| Formula | Case | Method | Remark | ΔV_vac relative to the unmodified surface, referenced to the bulk-like potential in the slab interior [eV] |
|---|---|---|---|---|
| initially clean TiO2-terminated tetragonal SrTiO3(001) slab with 14.9 HCl per square nanometre adsorbed | 1.21 nm² surface cell | HSE06//r2SCAN+rVV10 | a rebuilt layer, which a real surface needn't reach | 2.54 |
| HF-modified GaN(0001) (3.8 HF adsorbed per nm², top Ga initially 75% OH-capped and 25% H2O-capped) | 1.05 nm² surface cell | HSE06//r2SCAN+rVV10 | a rebuilt layer, which a real surface needn't reach; the polar slab has an unscreened field; the starting surface has a lower form | 0.78 |